{"compound": "InAlP2 (P-4m2) with C on 12.5% of the Al sites (1.4×10²¹ cm⁻³)", "system": "ordered alloy, periodic array of neutral dopants, at the undoped r2SCAN lattice, a competing form, site symmetry -42m", "method": "DFT-r2SCAN", "remark": "not checked against measurements", "energy relative to the preferred form with site symmetry m [eV]": 0.15, "interatomic distance from C averaged over its first nearest neighbors (1NN) [angstrom]": 2.044, "magnitude of the C off-centring from the lattice site [angstrom]": 0.00, "magnetic moment per dopant atom [Bohr magnetons]": 0.87}
{"compound": "Pmc21 MgZnO2 doped with 2.6×10^21 cm^-3 Sb on Zn sites (12.5% substitution)", "system": "ordered alloy, periodic array of neutral dopants, at the undoped r2SCAN lattice, a competing form, site symmetry m", "method": "DFT-r2SCAN", "remark": "not checked against measurements", "energy relative to the preferred form with site symmetry m [eV]": 0.18, "interatomic distance from Sb averaged over its first nearest neighbors (1NN) [angstrom]": 2.218, "smallest interatomic separation between Sb and its nearest neighbors (NN) [angstrom]": 2.204, "longest bond length around Sb [angstrom]": 2.240, "magnitude of the Sb off-centring from the lattice site [angstrom]": 0.31}